InNbS₄ [P6̄m2], +1% [112̄0] uniaxial strain / optB88-vdW / average volume per atom: 21.5 A^3/atom
GeHfN₂ [P4/nmm] / MACE-MPA-0 (machine-learned potential) / average volume per atom: 13.4 A^3/atom